We ran r2SCAN+rVV10 on Hf0.5Zr0.5O2 in the polar orthorhombic phase (space group Pca2_1, No. 29) with uncompensated V_O on 1.56% of O sites ((001) thin film, in-plane biaxial strain -2%, one Hf16Zr16O63 quasirandom supercell, homogeneous ferroelectric switching along the polar/spacer layer-exchange path) and found that its mean anion shift relative to the cation sublattice is 0.605 angstrom and its effective charge per anion over the polarization reversal path is -2.06 e.

We ran DD-r2SCAN + one-dimensional multiphonon theory with HSE06 coupling on the Hg_Zr defect in monoclinic ZrO2 (spin-polarized, total moment 1 μB at charge state -1 and 0 μB at charge state -2) (remark: one charge is never the lowest (negative U); the carrier changes its orbital on the way; the host also self-traps holes; from an extrapolated curve; other routes probably dominate; near or past the s-wave limit, so it only shows fast capture; depends on where the coupling is taken; such values missed their lab check badly, and real capture can be far faster) and found that its hole-capture cross section of the -2 charge state at 300 K, direct multiphonon process is 1.3e-15 cm².

When aqueous-phase Ge–H bond breaking by the OH⁻ ion in Ge(GeH3)(OH)2-H (a molecular model of germanium) (microsolvated by 3 extra waters, 1 mol/L etchant, associative route) is calculated with PBE0-D3(BJ)/SMD//B3LYP-D4 (remark: this method missed its lab check; the change with temperature is unreliable; ωB97M-V's barriers for Ge and SiGe are far above those from measured etch rates), the log10 of the per-bond transition state theory rate in s⁻¹ at 80 °C in 1 M etchant is -2.7.

We ran PBEsol on the antipolar Pbca polymorph of HfO2 co-substituted with lanthanum (6.25% of metal sites) and aluminum (6.25% of metal sites) and compensated by oxygen vacancies (3.12% of oxygen sites) (no applied stress, one SQS realization with cell contents Hf28La2Al2O62) (remark: not checked against measurements) and found that its min(apc, bpc, cpc) is 5.027 angstrom, its second-longest pseudocubic lattice parameter is 5.093 angstrom and its long-axis lattice parameter of the pseudocubic cell is 5.183 angstrom.

When the etch step F2(g) → F (on a further Si and a further Si) + F (on its neighbour Si), with the surface's Si-Si parted (the first reaction of F2 near the Si-Si back bond of (*Ge)(*Si)(*SiH)SiH; Ge in place of one of the site's Si neighbours) on Si(100) 2×1 with both atoms of every dimer bearing one H (surface area of 1.18 nm² per cell) is calculated with rev-vdW-DF2//r2SCAN+rVV10 (remark: not checked against measurements), the energy of reaction, separated reactants to product is -5.39 eV.

We ran ωB97X-D3(BJ) on gaseous SiOCl⁻ (singlet, anion of: chlorooxosilicon) and found that its net Hirshfeld charge on the Si atom is -0.01 e, its net Hirshfeld charge on the O atom is -0.58 e and its net Hirshfeld charge on the Cl atom is -0.42 e.

When free-standing monolayer MoS2 (2H) under 2% biaxial tension is calculated with r2SCAN+rVV10 with spin–orbit coupling (remark: such values missed their lab check), the energy of the top of the valence band, referenced to the vacuum level is -6.01 eV.

We ran HSE06 ΔSCF on r2SCAN geometries on an O atom (neighbours Ga at 1.82 Å (which has 4 O), Ga at 1.89 Å (5 O), Zn at 2.01 Å (5 O)) in amorphous InGaZnO4 of low density (5.53 g/cm³) (defect-free, quenched sample 6) (remark: not checked against measurements; a learned potential made the glass) and found that its O 1s core-level shift (CLS) from the mean O binding energy in the pristine film is -0.28 eV.

We ran r2SCAN-D4//ωB97X-D3(BJ) on the homogeneous gas reaction in which Co(CO)2(NO) oxidatively adds NH3 to afford CoH(NH2)(CO)2(NO) (remark: the same calculation in ωB97M-V missed its lab check on activation energies; spin-contaminated) and found that its H(TS) − H(separated reactants) at 298 K on the singlet (S = 0) surface is 97.1 kJ/mol.

When gaseous Al(vinyl)Cl (name: chloro(vinyl)aluminium) is calculated with PBE0-D3(BJ)//ωB97X-D3(BJ) (remark: not checked against measurements), the ionization energy without geometry relaxation is 7.91 eV, the AIE is 7.05 eV, the vertical electron affinity (VEA) is 1.06 eV, the electron affinity (adiabatic) is 1.56 eV and the anion VDE is 1.95 eV.

We ran r2SCAN-D4//ωB97X-D3(BJ) on the gas-phase dissociative electron attachment e⁻ + GaCl2(OiPr) → GaCl2⁻ + OiPr (remark: not checked against measurements) and found that its thermochemical threshold at 0 K is 0.57 eV.

When a two-atom system of uncharged He and Cl in free space (head-on impact, CM-frame energies, lowest electronic state obtained) is calculated with scalar-relativistic CCSD(T) (remark: not checked against measurements), the distance of closest approach r0 at E = 1000 eV is 0.183 angstrom and the distance of closest approach r0 at E = 3000 eV is 0.0928 angstrom.

When the Σ27 (115)[1-10] symmetric tilt grain boundary in CsCl-type IrAl is calculated with RPBE (remark: not checked against measurements), the ideal work of separation is 3.19 J/m².

When the B_i defect in wurtzite GaN [P6_3mc] (q = +3, without phonon-carrier scattering, orientational average) is calculated with r2SCAN + T-matrix and Boltzmann transport (remark: this method missed its lab check on dopants that give free carriers; the defect's scattering is probably a little low), the phononic thermal conductivity at 300 K with 1 × 10¹⁷ defects per cubic centimeter is 239 W/(m K), the phonon thermal conductivity at 300 K and a defect density of 1 × 10¹⁸ cm⁻³ is 224 W/(m K), the kL (300 K, defect conc. 1e19 cm⁻³) is 162 W/(m K) and the phonon thermal conductivity at 300 K and a defect density of 1 × 10²⁰ cm⁻³ is 69.0 W/(m K).

When [SnF(OH)4(H2O)]⁻ in aqueous solution (singlet state, octahedral geometry) is calculated with ωB97M-V/SMD//B3LYP-D4 with no outer waters, the HOMO energy level (E_HOMO) is -10.469 eV, the energy of the lowest unoccupied molecular orbital (which may be diffuse) is 0.407 eV, the Gibbs energy of solvation in a continuum solvent is -337.6 kJ/mol and the molecular dipole moment referenced to the center of mass is 6.95 D.

We ran RPBE on NiCuSb2 [P-3m1] (remark: not checked against measurements) and found that its square of the intraband plasma energy along the a axis is 40.7 eV² and its squared Drude plasma frequency (ħω_p)² along c is 23.2 eV².